AuYSi (Pnma, #62), neutral Oᵢ center, 24-atom cell, μi = μi(pure element) by BEEF-vdW (remark: doubtful: it includes the strain energy of another functional's geometry) => formation enthalpy -3.27 eV
PbZn₂Te₄ (Fmm2, #42) by r²SCAN => V/N 32.6 Å³/atom